compound	space group	method	result
Ba3Lu4O9	R3	r2SCAN+rVV10, at 0 K, by one route	spontaneous electric polarisation (Ps) 1.9 μC/cm²
NiAs-type CuSn	P63/mmc	r²SCAN	calculated density 8.14 g/cm^3; decomposition energy ΔEd (compound minus competing phases) 11 meV/atom; E_coh 3.57 eV per atom; D(EF) 0.31 per eV per atom
Ba2Sn3O8	No. 186	HSE	lattice contribution to the thermal conductivity at 300 K, maximum over all directions (Boltzmann transport, HSE06) 3.96 W/(m·K)
Ag2HgGeTe2S2	No. 5	HSE	computed direct gap Eg^dir 0.74 eV; computed band-gap energy (incl. SOC) 0.62 eV
MnTaO4	No. 14	r²SCAN	bulk modulus B 212 GPa
CaPdIn	No. 189	r2SCAN+rVV10	volume per atom 22.2 Å3/atom
Y5W2O12	C2/m	r2SCAN+U	enthalpy of formation -3.38 eV per atom
strontium gallate	No. 14	r²SCAN	calculated density 4.81 g/cm^3; decomposition energy ΔEd (compound minus competing phases) -17 meV/atom; E_coh 5.15 eV per atom